{"compound": "NbMoTe₄ (niobium molybdenum telluride)", "space_group": "#38", "system": "-1.6% uniaxial deformation along [100]", "method": "r²SCAN+rVV10", "average volume per atom [Å³/atom]": 26.3}
{"compound": "intermetallic Co₂MnAl₄", "space_group": "#107", "method": "MACE-MPA-0 (machine-learned potential)", "remark": "not the ground state; doubtful: it relaxed to a cell whose proportions differ from the given one's by over 8%", "incompressibility [GPa]": 95}